HSE06 run on an As dangling bond (backed by two Ga and one In) with added F near the interface of Al2O3 on In0.5Ga0.5As(110), 1.0 Å into the In0.5Ga0.5As from interface 2, the lower (110) face of In0.5Ga0.5As against Al2O3 (remark: one site in one model; the site was built around H, so may be tight; a lower structure may be missing; the passivant doesn't stay bonded at the defect; the defect moves or rebonds away from this site; not checked against measurements) finished: F removal energy referenced to the free atom at E_F = E_v + E_g of In0.5Ga0.5As (positive if bound) = 3.28 eV
RPBE on r2SCAN+rVV10 geometries run on one Cr adatom on unsupported graphene with a four-atom hole (a C and its three first neighbours) whose 6 dangling bonds are each passivated by one H (remark: the same calculation in r2SCAN+rVV10 missed its lab check; a lower path may be missing; may not be converged) finished: energy at the penetration transition state, referenced to the free atom = -0.66 eV, saddle-point energy for permeation through the sheet, relative to an adatom on the pristine sheet = -0.71 eV
r2SCAN run on non-crystalline In-Zn oxide of metal composition In:Zn = 1:5, O vacancy (charge +1; the missing O was bonded to 2 In and 2 Zn; nearest metals Zn at 2.0 Å, In at 2.3 Å, Zn at 2.5 Å, In at 2.9 Å and Zn at 3.3 Å) (remark: not checked against measurements; a learned potential made the glass; it may ionize in a larger cell; this form is never the stable one in HSE06) finished: overall ESR hyperfine broadening from In, Ga and H nuclei (standard deviation σ) = 186.3 mT, standard deviation σ of the entire In, Ga and H hyperfine pattern in ESR after removing the nucleus with the largest contribution = 33.2 mT, spin participation number divided by the number of atoms in the cell (N ≈ 150) = 0.146
TASK run on vacant O site near the interface of SiO2 on 4H-SiC (0001) and (000-1), 3.1 Å into the amorphous SiO2 from interface 1, the Si face, (0001), of 4H-SiC against SiO2, at a site bonded to 2 Si (remark: one site in one model; a metastable level in HSE06; the same calculation in HSE06 missed its lab check) finished: ε(+2/+1) − E_VBM, 4H-SiC = 0.73 eV
r2SCAN run on Pt (platinum) [Fm-3m], point defect B_i, most stable site, B next to 6 Pt, B taken from B2H6 with release of H2 (remark: this method missed its lab check on heats of solution; run without spin, though r2SCAN would give the crystal moments) finished: solution energy without ZPE correction = -0.21 eV, ZPE-corrected solution energy = -0.55 eV
scalar-relativistic ωB97M-V run on an isolated pair of neutral Si and Rh atoms, lowest electronic state found, spin-unrestricted (remark: unlike r2SCAN's) finished: net number of unpaired electrons at 0.7 Å = 1
HSE06 on r2SCAN+rVV10 geometries run on HfO2:Al (Pca2₁, 6.25% cation-site substitution, 1.56% of O sites vacant for charge balance), (111) film at +2% biaxial strain, one quasi-random Hf30Al2O63 cell, uniform polarization reversal with the polar and spacer layers swapping roles (remark: not checked against measurements; may be too low, as this method's own top may lie elsewhere; another path to the same state is lower) finished: switching barrier E_b = 28.0 meV per formula unit
r2SCAN+rVV10 run on Dy-substituted m-phase Hf0.5Zr0.5O2 (P21/c) with a Dy cation fraction of 18.8% and a compensating O-vacancy fraction of 4.69%, stress-free, one quasi-random Hf13Zr13Dy6O61 cell (remark: not checked against measurements; the polar phase is strongly distorted; a more distorted form of the stress-free polar phase is lower) finished: relative energy with respect to the ferroelectric Pca2_1 phase = -5.5 meV per formula unit